- ScPdNiGa [F-43m], on the lattice of TiPdNiGa: HLE17 density of states within about 0.2 eV of the Fermi energy 0.567 states/eV per atom, average electron speed at the Fermi level 5.243 10⁵ m/s, largest on-site spin moment 0.001 μ_B
- V3CuN [Pm-3m], on the lattice of Co3CuN: r2SCAN density of states within about 0.2 eV of the Fermi energy 0.816 states/eV per atom
- TiPdGe (titanium palladium germanide) [No. 189]: MS2 density of states within about 0.2 eV of the Fermi energy 0.483 states/eV per atom
- C2 Ge1 Pb5 [No. 25]: HSE06 (remark: doubtful) density of states within about 0.2 eV of the Fermi energy 0.236 states/eV per atom
- Sn₃PbSi₂ (tin lead silicide) [No. 44]: WC density of states within about 0.2 eV of the Fermi energy 0.092 states/eV per atom
- intermetallic Hg₅Cu [No. 123]: r2SCAN density of states within about 0.2 eV of the Fermi energy 0.316 states/eV per atom
- C1 Si1 Ta2 [No. 44], in the unit cell of W₂SiC: PBEsol density of states within about 0.2 eV of the Fermi energy 0.311 states/eV per atom, average electron speed at the Fermi level 3.644 10⁵ m/s
- Pt2 Se4 Te2 W1 [No. 12]: rVV10 density of states within about 0.2 eV of the Fermi energy 0.825 states/eV per atom, shear modulus (VRH average) 20.17 GPa, polycrystalline Young's modulus (Hill) 53.11 GPa, Hill-averaged Poisson ratio 0.317